Ge3Pb4C3 [R3m]; GGA-PBEsol; V/N: 21.0 Å^3/atom